Computed values

At the optB88-vdW//r2SCAN+rVV10 level, the reaction OH* + triazole → C2H2N3* + H2O (triazole = 1,2,4-triazole) on a-HfO2 with a surface OH coverage of 6.7 per nm² (1.19 nm² cell) (remark: not checked against measurements; one patch of a glass that a learned potential made) shows a final-state energy with products adsorbed, relative to reactants at infinite separation of -0.81 eV, a net reaction energy with reactants and products at infinite separation of -0.11 eV and an energy cost of desorbing the volatile by-product of 0.70 eV.
At the optB88-vdW//rev-vdW-DF2 level, iodine transfer from adsorbed SiI2N(C(CH3)(NCH3))(CH3) to the Si-terminated (111) face of NiSi2 (forming SiIN(C(CH3)(NCH3))(CH3)* + I*) (remark: not checked against measurements) shows a ΔrE for separately adsorbed species of -0.40 eV.
According to rev-vdW-DF2//r2SCAN+rVV10, the reaction C4H9* + H2 → C4H10 + H* at a full inhibitor layer of butanethiol (bound by BuSH → C4H9* + S* + ½ H2; 2.7 per nm²) on W(110) (clean surface) (1.48 nm² cell) (remark: r2SCAN+rVV10 missed its lab check on layers' densities and losses) has a final-state energy with products adsorbed, relative to reactants at infinite separation of -0.83 eV, a net reaction energy with reactants and products at infinite separation of -0.35 eV and an energy cost of desorbing the volatile by-product of 0.48 eV.
According to RPBE//rev-vdW-DF2, SiBr2N(CH3)2(ads) → N(CH3)2(ads) + SiBr2(ads) on hexagonal MoSi2(10-11) (Si termination) (remark: not checked against measurements) has a ΔrE for separately adsorbed species of -0.38 eV.
According to HSE06-D3(BJ)//r2SCAN+rVV10, the reaction O-H* + Hf(NMe2)4 → O-Hf(NMe2)3* + HNMe2 (Hf(NMe2)4 = tetrakis(dimethylamido)hafnium) at a full inhibitor layer of aniline (bound by aniline + OH* → C6H6N* + H2O; 4.3 per nm²) on a-InGaZnO4 with a surface OH coverage of 6.9 per nm² (1.16 nm² cell) (remark: not checked against measurements; its electronic state is in doubt; may be too low, as electrons probably enter the slab's coarsely sampled conduction band; one patch of a glass that a learned potential made; the slab has a lower form) has a final-state energy with products adsorbed, relative to reactants at infinite separation of 2.50 eV and a net reaction energy with reactants and products at infinite separation of 1.60 eV.
According to rev-vdW-DF2, the dissociation of SiCl2N(C(CH3)(NCH3))(CH3)* into SiClN(C(CH3)(NCH3))(CH3)* and Cl* on the Si-terminated (011) surface of MnP-type RhSi (axes b < a < c) (remark: not checked against measurements) has a ΔrE for separately adsorbed species of -0.55 eV.
According to optB88-vdW//r2SCAN+rVV10, the reaction MoCp2H2 → MoH(C5H5)2* + H* (MoCp2H2 = bis(cyclopentadienyl)dihydridomolybdenum) at a full inhibitor layer of (dimethylamino)trimethylsilane (bound by SiMe3(NMe2) → SiC5H14N* + ½ H2; 2.0 per nm²) on Mo(110) (clean surface) (1.54 nm² cell) (remark: not checked against measurements; the inhibitors move aside, over an unknown barrier) has a final-state energy with products adsorbed, relative to reactants at infinite separation of -1.56 eV.
At the RPBE//rev-vdW-DF2 level, the reaction Ru(hfac)2(CO)2* → Ru(hfac)2(CO)* + CO* on Ru(0001) (hfac: hexafluoroacetylacetonate) (remark: this method puts whole depositions too far uphill) shows a ΔrE for separately adsorbed species of -1.36 eV.
According to rev-vdW-DF2, the cleavage of adsorbed CH3Cl into adsorbed CH3 and one Cl adatom on the Si-terminated (021) face of TiSi2 in the C49 structure (lattice constants ordered a < c < b) (remark: not checked against measurements) has a ΔrE for separately adsorbed species of -2.31 eV.
According to rev-vdW-DF2//r2SCAN+rVV10, the reaction MoCl5 → MoCl4* + Cl* at a full inhibitor layer of aniline (bound by aniline → C6H6N* + ½ H2; 4.3 per nm²) on bare (110) face of NiAl (0.92 nm² cell) (remark: not checked against measurements; the inhibitors move aside, over an unknown barrier) has a final-state energy with products adsorbed, relative to reactants at infinite separation of -0.46 eV.
At the r2SCAN+rVV10//rev-vdW-DF2 level, the elementary step CH3CH(CH3)O* + * → CH3C(CH3)O* + H* on Ni(111) (remark: not checked against measurements) shows a ΔrE for separately adsorbed species of 0.39 eV.
According to r2SCAN+rVV10//rev-vdW-DF2, the reaction CH3C* → CH2C* + H* on Co/Si-terminated CoSi(100) (remark: not checked against measurements; the slab's lower magnetic state isn't used) has a ΔrE for separately adsorbed species of 0.42 eV.
At the optB88-vdW//rev-vdW-DF2 level, the decomposition of surface-bound AlH(CH3)2Cl to surface-bound AlH(CH3)Cl and CH3 on aluminum-terminated RuAl(100) (remark: this method puts whole depositions too far uphill) shows a ΔrE for separately adsorbed species of -0.12 eV.
According to r2SCAN+rVV10, the reaction MoO2Br2 → MoO2Br* + Br* on amorphous TiO2 with 4.1 OH per nm² (1.46 nm² cell) (remark: not checked against measurements; one patch of a glass that a learned potential made) has a final-state energy with products adsorbed, relative to reactants at infinite separation of -1.14 eV.
At the rev-vdW-DF2 level, the surface reaction CH2C(O)O(ads) + O(ads) → CHC(O)O(ads) + OH(ads) on Rh(211) (remark: not checked against measurements) shows a ΔrE for separately adsorbed species of -0.07 eV.
According to r2SCAN+rVV10//rev-vdW-DF2, AlH(CH3)2* → AlH(CH3)* + CH3* on Al-terminated θ-CuAl2(001) with 21.9 preadsorbed Cu atoms per nm² (1.46 nm² cell) (remark: this method puts whole depositions too far uphill; the surface itself rearranges; the layer rearranges into a lower form than its reference; it may split as it lands; a bond is so stretched that an adsorbate may be little more than its pieces; an adsorbed state may be short-lived; the layer has a lower arrangement that the search missed; the layer is metastable) has a ΔrE for separately adsorbed species of 0.07 eV.
At the RPBE//rev-vdW-DF2 level, the elementary step CH2CHC* + * → CHCHC* + H* on Ir(211) (remark: not checked against measurements) shows a ΔrE for separately adsorbed species of -0.57 eV.
At the optB88-vdW//r2SCAN+rVV10 level, the reaction benzotriazole → C6H4N3* + H* (by N-H scission, with the H going to the surface's N) on bare (100) face of TiN (1.16 nm² cell) (remark: not checked against measurements) shows a final-state energy with products adsorbed, relative to reactants at infinite separation of -1.52 eV.
According to optB88-vdW//rev-vdW-DF2, the CH3CH2CHCH2* → CH3CH2CHCH* + H* step on the Si-terminated PtSi(011) slab (axes b < a < c) (remark: not checked against measurements) has a ΔrE for separately adsorbed species of 0.25 eV.
According to HSE06-D3(BJ)//r2SCAN+rVV10, the reaction O-H* + WCl5 → O-WCl4* + HCl at a full inhibitor layer of acetic acid (bound by AcOH + OH* → C2H3O2* + H2O; 3.4 per nm²), less one molecule per cell, on a-SiO2 with a surface OH coverage of 4.1 per nm² (1.45 nm² cell) (remark: not checked against measurements; one patch of a glass that a learned potential made; the slab has a lower form) has a net reaction energy with reactants and products at infinite separation of -0.22 eV.
According to r2SCAN+rVV10//rev-vdW-DF2, the surface dissociation step CHCC* + * → CCC* + H* on Al/Co-terminated CoAl(110) (remark: not checked against measurements; the energy of spin polarization is rev-vdW-DF2's; the program warned about an electronic state; the slab's lower magnetic state isn't used) has a ΔrE for separately adsorbed species of -0.19 eV.
According to HSE06-D3(BJ)//r2SCAN+rVV10, the ligand transfer F* + Si(CH3)3(NMe2) → NMe2* + SiF(CH3)3, which hands NMe2 to a top In atom (originally bonded to 3 O and 3 F) on fluorine-terminated bixbyite-type In2O3(111) with a F surface density of 3.4 nm⁻² (1.78 nm² cell) (remark: not checked against measurements; the product has a lower form) has a reaction energy ΔE = E(separated products) − E(separated reactants) of 0.05 eV.
At the r2SCAN+rVV10 level, the ligand transfer F* + SiHCl(CH3)2 → Cl* + SiHF(CH3)2, which hands Cl to a top Zr atom (originally bonded to 5 F and 3 O) on ZrO2(-111) (monoclinic, fluorinated surface, 18.0 F/nm²) (1.33 nm² cell) (remark: not checked against measurements; the ligand ends on another atom; the starting site has a lower form; the surface is metastable, as it has a lower form) shows a reaction energy ΔE = E(separated products) − E(separated reactants) of 0.03 eV.
At the r2SCAN+rVV10//rev-vdW-DF2 level, the reaction Ti(N(CH3)2)2* + H* → Ti(N(CH3)2)* + HN(CH3)2* on Si/Ti-terminated Ti5Si3(0001) (remark: this method puts whole depositions too far uphill; run without spin, with rev-vdW-DF2's change with spin added; the program warned about an electronic state) shows a ΔrE for separately adsorbed species of 1.68 eV.